Calculated properties

trigonal In₄SeS₃ (space group P3m1); PBE+D3(BJ); density ρ: 4.875 g/cc; mean nearest-neighbour distance: 2.563 Å; cell parameter a: 3.914 Å; length of lattice vector c: 16.29 Å; mean bond length between the In site and its 4 nearest neighbours: 2.621 Å
rhombohedral GaInNSb (space group R3m); rev-vdW-DF2 (remark: doubtful); average Fermi velocity: 10.21 10⁵ m/s
rhombohedral CaBi₂SnO₆ (space group R-3), +1.5% biaxial (0001) strain at constant perpendicular cell length; SCAN (remark: doubtful); me*: 0.58 m_e
MoReS6 (space group P4/m), at 6 GPa; GGA-PBE; calculated electronic band gap: 0.00 eV
tetragonal MoNb (space group P4/mmm), with the lattice vectors of MoNi; r²SCAN+rVV10 (remark: doubtful); density of states within about 0.2 eV of the Fermi energy: 1.204 states/eV per atom
cubic tin(IV) sulfide (space group Fd-3m); GGA-PBE (remark: doubtful: it includes the strain energy of another functional's geometry); relative energy E_rel (reference: I-42d structure): -67.08 meV atom⁻¹
monoclinic Sn₃GeTe₈ (space group P2/m); GGA-PBE (remark: doubtful: it includes the strain energy of another functional's geometry); formation energy: -0.07 eV per atom
B2 ScAl, biaxially strained by +1.2% in the (001) plane; r2SCAN meta-GGA; density of states within about 0.2 eV of the Fermi energy: 0.385 states/eV per atom; average Fermi velocity: 4.984 10⁵ m/s; strain-induced change in total energy: 1.127 meV atom⁻¹; half-trace of the in-plane stress tensor (compression negative): 0.810 GPa